Computed values

With r2SCAN+U, we obtain for magnesium nickel technetium oxide (Mg4Ni2TcO8) (space group #59) a shear modulus of 97 GPa and a Young's modulus of 241 GPa.
Calculations on cesium rubidium telluride (CsRbTe) (space group #189) with PBEsol yield a volume of 47.0 Å³/atom.
Calculations on TiMoN2 (space group P63/mmc) with r²SCAN yield a volume of 9.7 Å³/atom.
With the learned potential PET-MAD, at its own relaxed structure and not DFT's, we obtain for molybdenum silicide (Mo13Si9) (space group #1) a volume in a learned potential, at its own relaxed structure of 14.52 Å³ per atom, a formation energy in a learned potential, at its own relaxed structures of -0.252 eV per atom and an energy above rivals in a learned potential, at its own relaxed structures of 157 meV per atom.
Calculations on PO2 (space group Cmce) with r2SCAN+rVV10 yield a density of 3.02 g/cm³ and a cohesive energy of 4.95 eV/atom. Experiment gives PO2 (orthorhombic) a density of 2.539 g/cm³ (293 K).
With HSE06, we obtain for Li4Mn(PO4)P (space group #113) a calculated band gap of 2.34 eV.
Calculations on tungsten telluride (W2Te3) (space group #12) with r2SCAN+rVV10 yield a volume of 26.0 Å³/atom.
Calculations on the (100) surface of LaAsS (space group Pnma) with r2SCAN+rVV10 yield a surface energy of 0.69 J/m2.